Q: What does PET-OMat-S (machine-learned potential) give for Nb₂Ta₃HfC₃ (P3m1)?
A: The c44 is 68.32 GPa, the ν_H is 0.307, the polycrystalline longitudinal sound velocity is 5.254 km s⁻¹, the transverse elastic wave velocity in the polycrystal is 2.775 km s⁻¹ and the Debye temperature Θ_D from the average sound velocity is 379.3 K.

Task: estimate the MS0 result for Sc2GaAlN4 (C2/m) (at 4 GPa).
Answer: theoretical E_gap 1.69 eV

Task: estimate the PBEsol result for Y₆Ge₃Se₂S (C2/m).
Answer: electronic DOS in a window of about ±0.4 eV centered on the Fermi energy 0.291 states/eV per atom

Q: What does PET-MAD-S 1.6 (machine-learned potential) give for CaI₂ (P4₂/mnm)?
A: The formation energy from the elements is -1.99 eV atom⁻¹.
Measurements on CaI2 (P-3m1) find a formation enthalpy of -1.851 eV/atom (298 K).